Q: What does RPBE//rev-vdW-DF2 give for the RuH(PF2)(PF3) adsorbate on Ru(0001) (remark: the same calculation in rev-vdW-DF2 missed its lab check)?
A: The ΔE_form (ref. Ru(s), HF(g), PH3(g), H2(g)) is -3.37 eV.

Q: What does optB88-vdW//rev-vdW-DF2 give for Ti(CH3CH(CH3)O)(CH3C(CH3)O) adsorbed on Si/Ti-terminated C54-TiSi2(131) (axes a < b < c) (remark: the same calculation in rev-vdW-DF2 missed its lab check)?
A: The ΔE_form (ref. Ti(s), CH4(g), H2O(g), H2(g)) is -0.65 eV.

Task: estimate the rev-vdW-DF2 result for Co(CH3CH(CH3)NCHCNCH(CH3)CH3) adsorbed on Si-terminated CoSi2(111) (remark: this method missed its lab check).
Answer: ΔE_form (ref. Co(s), CH4(g), NH3(g), H2(g)) 5.49 eV

Task: estimate the DFT-HSE06 result for chlorine incorporated in place of oxygen in the amorphous Ga2O3 network (average over sites, Fermi energy at the conduction band bottom, with respect to ½Cl2 and ½O2) (remark: a learned potential made the glass; not checked against measurements).
Answer: defect formation energy, q = +1 3.63 eV and defect formation energy, q = -1 3.52 eV

Q: What does rev-vdW-DF2 give for acac adsorbed on Si-terminated PtSi(011) (axes b < a < c) (acac: acetylacetonate) (remark: this method missed its lab check)?
A: The formation energy w.r.t. CH4(g) + H2O(g) + H2(g) is 3.38 eV.

Q: What does DFT-HSE06 give for a peroxide O-O dimer (self-trapped holes, defect charge +2) in amorphous In-Ga-O (3:1 In:Ga) (in a few-Å radius around a VBM O site, initial first shell: 3 In at 2.02, 2.05, 2.10 Å, εF at the CBM, w.r.t. the pristine host film) (remark: a learned potential made the glass; not checked against measurements, and a related check on crystals missed; one site in one model)?
A: The defect formation energy, q = +2 is 2.73 eV.

Q: What does DFT-HSE06 give for interstitial O in amorphous InGaZnO4 (at a site where it rests at charge 0 as a peroxide ion, with O bonded to Ga at 1.96 Å, Zn at 2.07 Å, In at 2.38 Å, and O bonded to Ga at 2.05 Å, Ga at 2.12 Å, In at 2.38 Å, Fermi level at the conduction band minimum, against ½O2) (remark: a learned potential made the glass; not checked against measurements, and a related check on crystals missed; one site in one model; includes a lasting rearrangement of the glass)?
A: The defect formation energy, q = -2 is -1.41 eV.

Q: What does rev-vdW-DF2 give for the CH3NHCH2CH2 adsorbate on Ni(111) (remark: this method missed its lab check)?
A: The formation energy w.r.t. CH4(g) + NH3(g) + H2(g) is 1.83 eV.

Q: What does HSE06 (relaxed in HSE06) give for F on O's site in amorphous In-Ga-Zn oxide (In:Ga:Zn = 4:1:1) (at an O site originally bonded to Ga at 2.00 Å, Zn at 2.07 Å, In at 2.27 Å, In at 2.30 Å, Fermi level at the conduction band minimum, against ½F2 and ½O2) (remark: a learned potential made the glass; not checked against measurements; one site in one model)?
A: The defect formation energy, q = +1 is -1.65 eV.

Task: estimate the r2SCAN+rVV10//rev-vdW-DF2 result for adsorbed SiH3 on the Ru/Si-terminated (110) surface of CsCl-type RuSi (remark: the same calculation in rev-vdW-DF2 missed its lab check).
Answer: formation energy ΔEf with respect to gaseous SiH4 and H2 -1.46 eV

Q: What does optB88-vdW//rev-vdW-DF2 give for SiH3SiH2/Ir(111) with 1.9 acac nm⁻² preadsorbed (1.61 nm² cell, acac: acetylacetonate) (remark: the same calculation in rev-vdW-DF2 missed its lab check on clean surfaces; an adsorbed state may be short-lived; only a state on top of the layer, and a chemisorbed one may have been missed)?
A: The formation energy ΔEf with respect to gaseous SiH4 and H2 is 1.31 eV.

Task: estimate the r2SCAN+rVV10//rev-vdW-DF2 result for Rh(CH2CHCCH2)Cp adsorbed on Rh(111) (remark: the same calculation in rev-vdW-DF2 missed its lab check; the slab's lower magnetic state isn't used).
Answer: energy of formation from Rh(s), CH4(g) and H2(g) 8.83 eV

Task: estimate the DFT-r2SCAN result for interstitial O in non-crystalline In-Zn oxide of metal ratio In:Zn = 1:2 (at a site where it rests at charge 0 as a peroxide ion, with O bonded to Zn at 1.97 Å, Zn at 2.08 Å, and O bonded to In at 2.13 Å, In at 2.23 Å, Zn at 2.42 Å, Fermi level at the conduction band minimum, against ½O2) (remark: a learned potential made the glass; not checked against measurements, and a related check on crystals missed; one site in one model).
Answer: defect formation energy, q = 0 1.00 eV and defect formation energy, q = -2 0.47 eV

Task: estimate the RPBE//rev-vdW-DF2 result for Al(N(CH3)2)(Me-amd) adsorbed on Al-terminated RuAl(100) (Me-amd: N,N'-dimethylacetamidinate) (remark: the same calculation in rev-vdW-DF2 missed its lab check).
Answer: ΔE_form (ref. Al(s), CH4(g), NH3(g), H2(g)) 6.64 eV

Task: estimate the optB88-vdW//rev-vdW-DF2 result for MoO(HCl)NCl2 adsorbed on the Mo/N-terminated (001) surface of β-Mo2N (remark: the same calculation in rev-vdW-DF2 missed its lab check; some starts fell apart, so it may be short-lived).
Answer: E_form (ref. Mo(s), HCl(g), NH3(g), H2O(g), H2(g)) -5.17 eV

Q: What does DFT-r2SCAN give for O-site N in amorphous Ga-Zn mixed oxide ([Ga]:[Zn] = 2:1) (O site, originally CN = 3 with r(O–Ga) = 1.85, 1.90, 1.90 Å, EC − EF = 0, w.r.t. ½N2 and ½O2) (remark: a learned potential made the glass; not checked against measurements, and a related check on crystals missed; a single hole may be bound too weakly; one site in one model)?
A: The defect formation energy, q = 0 is 4.32 eV.

Q: What does DFT-r2SCAN give for a-SiO2/a-InGaZnO4 interface with a nearby oxygen vacancy (1.2 Å from interface 2 on the amorphous InGaZnO4 side, bonded to 3 In atoms, EF at the valence-band top of amorphous InGaZnO4, relative to molecular O2) (remark: one site in one model; not checked against measurements)?
A: The formation energy (q = +1) is 2.62 eV and the formation energy (q = 0) is 3.58 eV.

Q: What does HISS give for nitrogen vacancy near the Si2N2O/Si(001) interface (0.4 Å into the Si from interface 2, at a site bonded to 3 Si, Fermi level at the VBM of Si, against N2 molecules) (remark: one site in one model; not checked against measurements)?
A: The formation energy (q = +3) is 2.17 eV, the formation energy (q = +1) is 1.32 eV, the formation energy (q = 0) is 2.96 eV and the formation energy (q = -1) is 4.32 eV.

Task: estimate the PBEsol on r2SCAN geometries result for Ta monovacancy in a-Ir45Ta55 (averaged over the different sites) (remark: not checked against measurements; a learned potential made the glass; only 2 sites gave a value; sites were chosen for an easy hop of the host's atom).
Answer: E_vac^f (reference: elemental bulk Ta) 2.24 eV

Task: estimate the HSE06 (relaxed in HSE06) result for O-site F in amorphous In-Zn mixed oxide ([In]:[Zn] = 2:1) (O site, originally CN = 3 with r(O–In) = 2.09, 2.09, 2.12 Å, EC − EF = 0, w.r.t. ½F2 and ½O2) (remark: a learned potential made the glass; not checked against measurements; one site in one model).
Answer: defect formation energy, q = +1 -1.70 eV

Q: What does r2SCAN+rVV10//rev-vdW-DF2 give for PH2 adsorbed on Al-terminated theta-CuAl2(001) (remark: the same calculation in rev-vdW-DF2 missed its lab check)?
A: The formation energy ΔEf with respect to gaseous PH3 and H2 is -0.94 eV.

Q: What does r2SCAN+rVV10//rev-vdW-DF2 give for TiCpCl2 adsorbed on Al-terminated Al3Ti(110) (remark: the same calculation in rev-vdW-DF2 missed its lab check; may include the slab's own magnetism)?
A: The ΔE_form (ref. Ti(s), CH4(g), HCl(g), H2(g)) is 1.05 eV.

Task: estimate the HISS result for O-site N in amorphous In-Ga mixed oxide ([In]:[Ga] = 1:5) (O site, originally CN = 3 with r(O–Ga) = 1.84, 1.90, 1.98 Å, EC − EF = 0, w.r.t. ½N2 and ½O2) (remark: a learned potential made the glass; not checked against measurements, and a related check on crystals missed; one site in one model).
Answer: defect formation energy, q = +1 5.95 eV

Q: What does DD-PBE0 give for oxygen interstitial defect in amorphous In-Ga-Zn oxide of metal composition In:Ga:Zn = 3:1:1 (at a site where it rests at charge 0 as a peroxide ion, with O bonded to In at 2.16 Å, In at 2.26 Å, In at 2.42 Å, and O bonded to In at 2.23 Å, In at 2.30 Å, In at 2.35 Å, Fermi level at the conduction band minimum, against ½O2) (remark: a learned potential made the glass; not checked against measurements, and a related check on crystals missed; a single hole may be bound too weakly; one site in one model)?
A: The defect formation energy, q = -1 is 0.33 eV.

Q: What does RPBE//rev-vdW-DF2 give for Si(CH3)2(OC(CH3)(CHC(CH3)(O))) adsorbed on the Co(0001) surface (remark: the same calculation in rev-vdW-DF2 missed its lab check)?
A: The ΔEf [CH4(g)/H2O(g)/SiH4(g)/H2(g) reference] is 7.17 eV.

Task: estimate the RPBE//rev-vdW-DF2 result for AlBrCl* on Al/Sc-terminated Al3Sc(111) (remark: the same calculation in rev-vdW-DF2 missed its lab check).
Answer: ΔE_form (ref. Al(s), HBr(g), HCl(g), H2(g)) -2.73 eV

Task: estimate the rev-vdW-DF2 result for the MoO(OH)I2 adsorbate on Mo(110) (remark: this method missed its lab check).
Answer: ΔE_form (ref. Mo(s), HI(g), H2O(g), H2(g)) -6.49 eV

Task: estimate the optB88-vdW//rev-vdW-DF2 result for adsorbed Ta(CH3)Br4 on Al-terminated Al3Ta(110) (remark: the same calculation in rev-vdW-DF2 missed its lab check).
Answer: ΔE_form (ref. Ta(s), HBr(g), CH4(g), H2(g)) -4.80 eV

Q: What does DFT-HSE06 give for hydrogen interstitial defect in amorphous In-Ga-Zn oxide of metal composition In:Ga:Zn = 5:1:6 (mean over 3 sites with 2 In around the site, Fermi level at the conduction band minimum, against ½H2) (remark: a learned potential made the glass; not checked against measurements)?
A: The ΔEf for q = -1, considering only hydridic H for q = -1 is 1.31 eV.

Task: estimate the RPBE//rev-vdW-DF2 result for cyclo[CH(SiH2)CHCHCHCH] adsorbed on Ni-terminated δ-Ni2Si(100) (axes b < a < c) (remark: the same calculation in rev-vdW-DF2 missed its lab check).
Answer: formation energy w.r.t. SiH4(g) + CH4(g) + H2(g) 5.16 eV

Task: estimate the DFT-r2SCAN result for a Ga vacancy near the interface of Al2O3 on GaN(0001) (1.6 Å into the GaN from interface 2, the N face, (000-1), of GaN against Al2O3, at a site bonded to 4 N, Fermi level at the VBM of GaN, against α-Ga) (remark: one site in one model; not checked against measurements).
Answer: formation energy (q = 0) 7.19 eV, formation energy (q = -1) 8.08 eV and formation energy (q = -2) 9.55 eV

Q: What does optB88-vdW//rev-vdW-DF2 give for Mo(CH3NCH2) on tetragonal MoSi2(112) with Si termination (remark: the same calculation in rev-vdW-DF2 missed its lab check)?
A: The ΔE_form (ref. Mo(s), CH4(g), NH3(g), H2(g)) is 1.33 eV.